Calculated properties

crystal & theory & remark & segregation energy relative to the most stable site in bulk Al (negative = favourable) [eV] \\
\hline
Si diffusion along the Σ11 (113)[1-10] symmetric tilt grain boundary in fcc Al & r²SCAN & this method missed its lab check & -0.16 \\